1. ErHgIn2 (P4/mmm, No. 123): r²SCAN+rVV10 (remark: 4f moments left out) magnetic moment per atom 0.00 μB/atom
2. Cu2CdSiS4 (Pc, No. 7): r²SCAN+rVV10 magnetic moment per atom 0.00 μB/atom
3. SrPbO3 (Imma): r²SCAN+rVV10 magnetic moment per atom 0.00 μB/atom
4. Cu3NbTe2S2 (Cmm2): DFT (r2SCAN) magnetic moment per atom 0.00 μB/atom
5. α-silicon nitride (P31c, No. 159): DFT (r2SCAN) magnetic moment per atom 0.00 μB/atom
6. Al2MoO6 (P42/mnm): r²SCAN+rVV10 magnetic moment per atom 0.00 μB/atom
7. CrTi4S8 (C2/m, No. 12): DFT (r2SCAN) magnetic moment per atom 0.00 μB/atom
8. NaV3O7 (Pnma, No. 62): hybrid DFT (HSE06) magnetic moment per atom 0.00 μB/atom